Calculated properties

bare, distorted (100) surface of cubic TaN, surface Ta atom (bonded to 5 N, and to 2 C of the adsorbate; 0.1 Å below the adsorbate-free surface's top heavy atom; one of 2 alike) beside intact adsorbed dicobalt hexacarbonyl tert-butylacetylene, adsorption density 0.65 nm⁻²; r²SCAN on r²SCAN+rVV10 geometries (remark: the thin slab distorts; the surface is metastable, as it has a lower form; a lower magnetic state wasn't used; partly dissociated, with a bond stretched by over 18%); Bader charge of Ta (ground state): 2.06 e; Bader charge of Ta (with the core hole, counting its charge): 1.57 e